| crystal | case | method | remark | result |
|---|---|---|---|---|
| the reaction CH2CCHC* → CH2C* + CHC* on Ir(111) | - | r²SCAN+rVV10//rev-vdW-DF2 | the same calculation in rev-vdW-DF2 missed its lab check | intrinsic activation energy of the surface step, from the adsorbed reactant 1.49 eV |
| the reaction CH3NCH* → CH3N* + CH* on Mo/Si-terminated tetragonal MoSi2(110) | - | r²SCAN+rVV10//rev-vdW-DF2 | the same calculation in rev-vdW-DF2 missed its lab check | intrinsic activation energy of the surface step, from the adsorbed reactant 1.29 eV |
| reaction MoCl* → Mo* + Cl* on Mo/N-terminated β-Mo2N(001) | - | RPBE//rev-vdW-DF2 | - | intrinsic activation energy of the surface step, from the adsorbed reactant 0.82 eV |
| the reaction C2H2* → 2 CH* on Rh(111) | - | r²SCAN+rVV10//rev-vdW-DF2 | the same calculation in rev-vdW-DF2 missed its lab check; the slab's lower magnetic state isn't used | intrinsic activation energy of the surface step, from the adsorbed reactant 0.65 eV; transition-state energy referenced to the vapor-phase reactant -2.50 eV |
| reaction Si(CH3)(N(CH3)2)* → N(CH3)2* + SiCH3* on Mo(110) | - | r²SCAN+rVV10//rev-vdW-DF2 | the same calculation in rev-vdW-DF2 missed its lab check | intrinsic activation energy of the surface step, from the adsorbed reactant 0.27 eV |
| surface reaction CNH2_ads → NH2_ads + C_ads over Ru(10-15) | - | RPBE//rev-vdW-DF2 | - | intrinsic activation energy of the surface step, from the adsorbed reactant 0.97 eV |
| the reaction SiI3CH2CHCH2* → CH2CHCH2* + SiI3* on Si-terminated NiSi2(111) | - | rev-vdW-DF2 | this method missed its lab check; only an estimate, as no saddle converged | intrinsic activation energy of the surface step, from the adsorbed reactant 1.11 eV; transition-state energy referenced to the vapor-phase reactant -0.20 eV |
| HCO* dissociation to CO* + H* at the (111) surface of nickel | - | optB88-vdW//rev-vdW-DF2 | the same calculation in rev-vdW-DF2 missed its lab check | intrinsic activation energy of the surface step, from the adsorbed reactant 0.25 eV |
| detachment of one carbon atom from a C4* star to form CCC* and C* on Al3Ti(110) with Al termination | star-C4: three bare carbon atoms around a fourth | rev-vdW-DF2 | this method missed its lab check | intrinsic activation energy of the surface step, from the adsorbed reactant 0.98 eV |
| Al(C2H5)3(ads) → Al(C2H5)2(ads) + C2H5(ads) on mixed-terminated (Al/Rh) RhAl(110) | - | optB88-vdW//rev-vdW-DF2 | the same calculation in rev-vdW-DF2 missed its lab check | intrinsic activation energy of the surface step, from the adsorbed reactant 0.29 eV; transition-state energy referenced to the vapor-phase reactant -1.43 eV |
| reaction Ir(cyclo[C(CHCH3)CHCHCHCH])(cod)* → Ir(cod)* + cyclo[C(CHCH3)CHCHCHCH]* on Al/Ir-terminated IrAl(110) | cod: 1,5-cyclooctadiene | RPBE//rev-vdW-DF2 | - | intrinsic activation energy of the surface step, from the adsorbed reactant 0.08 eV |
| CHCHCHCHCH* dissociation to CHCHCHCCH* + H* at the (111) surface of copper | - | RPBE//rev-vdW-DF2 | the barrier may be too low, as DFT didn't follow the whole path | intrinsic activation energy of the surface step, from the adsorbed reactant 1.18 eV |
| splitting of chemisorbed CCC into adsorbed C2 and adsorbed C on C54-TiSi2(111) terminated by Si | - | RPBE//rev-vdW-DF2 | the surface itself rearranges | intrinsic activation energy of the surface step, from the adsorbed reactant 1.27 eV |
| the reaction AlBr2I* → AlBrI* + Br* on Al-terminated Al3Ta(110) | - | RPBE//rev-vdW-DF2 | - | intrinsic activation energy of the surface step, from the adsorbed reactant 0.29 eV; transition-state energy referenced to the vapor-phase reactant -1.24 eV |
| the reaction NH* → H* + N* on Ni/Si-terminated NiSi(111) | - | r²SCAN+rVV10//rev-vdW-DF2 | the same calculation in rev-vdW-DF2 missed its lab check | intrinsic activation energy of the surface step, from the adsorbed reactant 1.58 eV |
| surface reaction CH2(a) → CH(a) + H(a) on the Si termination of CoSi2(111) in the presence of 16.1 preadsorbed Si atoms per nm² | surface cell area 1.12 nm² | RPBE//rev-vdW-DF2 | - | intrinsic activation energy of the surface step, from the adsorbed reactant 1.74 eV; reverse reaction barrier with respect to separately adsorbed products 1.05 eV; change in apparent activation energy relative to the clean surface, both measured from the gas phase 0.63 eV |
| process Hf(NH2)Br(a) → Hf(HBr)(NH)(a) at the Hf/N-terminated HfN(100) surface | - | RPBE//rev-vdW-DF2 | the program warned about an electronic state; probably too high; only an estimate, as no saddle converged | intrinsic activation energy of the surface step, from the adsorbed reactant 2.76 eV |